First-principles data

## a-SiO2 (4.1 OH/nm²), band of the antisymmetric Si-O stretch of O bonded to two Si (one mode per cell) at the reacting site after the step O-H* + SiMe3(NEt2) → O-SiMe2(NEt2)* + CH4, 1.5 nm² cell
rev-vdW-DF2 results
remark: not checked against measurements; one small patch, and a learned potential made the glass; the product may have lower forms
IR band intensity per simulation cell (electric field along the surface normal): 210 km/mol